{"formula": "wurtzite Al0.67Sc0.33N(0001) capacitor with Ru(0001) electrodes under short-circuit boundary conditions", "case": "8 cation planes thick, ordered alloy with zigzag chains of the rarer cation, hcp Ru strained to fit the film, abrupt single-domain model, with 2/3 N added for each outermost cation at its top interface, polarized away from the top interface, planes counted from the interface that the polarization points away from", "xc": "r2SCAN+rVV10", "remark": "not checked against measurements", "mean cation Bader charge q_Bader in cation plane 1 [e]": 2.23, "mean cation Bader charge q_Bader in cation plane 2 [e]": 2.23, "mean cation Bader charge q_Bader in cation plane 3 [e]": 2.23, "mean cation Bader charge q_Bader in cation plane 4 [e]": 2.23, "mean cation Bader charge q_Bader in cation plane 5 [e]": 2.23, "mean cation Bader charge q_Bader in cation plane 6 [e]": 2.23}